Simulation summary

- InI (Cmcm), sheet, 3 layers: PBEsol electron affinity 3.3 eV
- In2GaAs3 (P3m1), neutral vacancy on the As sublattice (V_As) (next to 3 Ga and 1 In), 24-atom cell, from the pure elements: PBE defect formation energy 2.4 eV
- glaserite-type K3NaSe2O8 (P-3m1): r2SCAN+rVV10 energy of formation -1.6 eV per atom
- (0001) SnO2 surface (P3221), 8.5 Å film: MACE-MPA-0 (machine-learned potential) surface energy 0.3 J/m²
- LiSi2N3, slab cut parallel to the (110) plane, about 9 Å thick (on the ordered crystal's own axes): r2SCAN electron affinity 1.6 eV
- Th3Rh3AlGa2 (Amm2): PBEsol density of states within about 0.4 eV of the Fermi level 0.640 states/eV per atom, energy of mixing from ThRhAl and ThRhGa in the P-62m structure -3.264 meV/atom
- (11-20) WSiC2 surface (P3m1), 7.7 Å film: PET-OMat-S (machine-learned potential) surface energy 2.0 J/m²
- YSc4N5 (C2/m), (100) surface, 18.8 Å film: PBE mean distance to the nearest neighbour 2.178 Å, distance between the film's outermost nuclei 17.32 Å, shortest distance between two atoms 2.020 Å
- ZrTi4N5 (I4/m): PET-OMat-S (machine-learned potential) energy of formation -1.8 eV per atom
- PbSiGe2 (P1), neutral Ge vacancy (site 3 of 4), 32-atom cell, from the pure elements: PBE (remark: doubtful: it relaxed to a cell whose proportions differ from the given one's by over 8%) defect formation energy 1.2 eV
- (11-20) BaSi2 surface (P6/mmm), 6.1 Å film: PBE (remark: doubtful: it includes the strain energy of another functional's geometry) surface energy 0.4 J/m²
- PtNiAl2 (I4/mmm), neutral Pt-on-Ni antisite, 32-atom cell, from the pure elements: PBEsol defect formation energy -0.5 eV